Calculated properties

crystal	case	method	remark	initial-state ΔBE(O 1s) vs. the O mean in the defect-free film [eV]	initial-state contribution to the O 1s binding energy shift, referenced to the same atom with no defect present [eV]
am-InGaZnO4	O atom (of a hydroxyl; neighbours Zn at 1.98 Å (which has 4 O), In at 2.20 Å (6 O), In at 2.46 Å (6 O); H at 0.980 Å; 0.98 Å from the defect) at interstitial H (charge +1; as a hydroxyl; nearest metals Zn at 2.4 Å, In at 2.7 Å, In at 2.9 Å, Zn at 2.9 Å and In at 2.9 Å)	r2SCAN meta-GGA	not checked against measurements; a learned potential made the glass; includes a lasting rearrangement of the glass; without the cell's charged background, about 0.2 eV higher per unit of positive charge; with the core hole its sign may differ	0.91	0.65